DFT results

At the r2SCAN+D3(BJ) level, monoclinic ZrSe3 (P2_1/m) ((001)-plane biaxial strain: -1.5%) shows an energy relative to the unstrained structure of 4.487 meV/atom and a mean in-plane normal stress in the tension-positive convention of -2.048 GPa.

At the HSE06 hybrid DFT level, rhombohedral Zn4STe3 (R3m) shows a volume per atom of 27 A^3/atom.

According to HSE06 hybrid DFT, Al3GaGeAs2Se (Cm) has a maximum zone-centre vibrational frequency of the computational cell of 385.6 cm^-1 and a ΔE_mix vs. I-42m Ga4GeAs2Se and I-42m Al4GeAs2Se of 0.060 meV/atom.

At the PET-OMat-S (machine-learned potential) level, orthorhombic Ti2In (Cmcm) (under biaxial strain of -2.25% in the (001) plane, other dimensions fixed) (remark: without LO-TO splitting) shows a highest Γ-point phonon frequency of 284 cm^-1.